Calculated properties

With DFT-PBEsol, we obtain for Lu4Ti3O12 (R-3, rhombohedral) (P = 16 GPa) a mean electron effective mass of 1.28 electron masses. Calculations on MnPt2Al (Fm-3m) with DFT-r2SCAN yield a calculated band gap of 0.0 eV. Calculations on Pt2Co3AgAl6 (P-3m1) with PET-OMat-S (machine-learned potential) yield a formation energy of -0.6 eV per atom. Calculations on Cs2SiCl3I3 (R3m) (on the lattice of Cs2GeCl3I3) with DFT-PBEsol yield a mean distance to the nearest neighbour of 2.717 Å and a mean distance from the Si site to its 3 nearest neighbours of 2.198 Å. Calculations on KSn2AsBr2 (P-6m2, hexagonal) (sheared by +3.6% between the [0001] and [11-20] axes) with DFT-PBEsol yield an energy relative to the unstrained cell of 2.270 meV/atom and a shear stress of 0.673 GPa. Calculations on BaSrTi2O6 (Fm-3m) (+3% uniaxial strain along [111]) with DFT-PBEsol yield an energy relative to the unstrained cell of 9.686 meV/atom and a uniaxial stress, positive in tension of 8.429 GPa. Calculations on WNiSi (Amm2, orthorhombic) (P = 3 GPa) with PET-OMAD-S (machine-learned potential) yield a volume of 12 Å³ per atom. Measurements on ErAl2 (Fd-3m) find a saturation moment per atom of 2.35 μB. Calculations on ErAl2 (Fd-3m, cubic) with DFT-PBEsol yield a net magnetic moment of 0.8 μB per atom. With DFT-PBEsol, we obtain for LaH3 (Fm-3m, cubic) a volume of 10 Å³ per atom. With WC, we obtain for a nanosheet of NbS2 a density of states within about 0.2 eV of the Fermi level of 0.620 states/eV per atom. With DFT-r2SCAN, we obtain for BaCaNb2O6 (P4/mmm, tetragonal) a density of states within about 0.2 eV of the Fermi level of 0.242 states/eV per atom. Calculations on Li2FeTe2 (P-4m2, tetragonal) with PET-OMat-S (machine-learned potential) (remark: not the ground state) yield a formation energy of -0.5 eV per atom.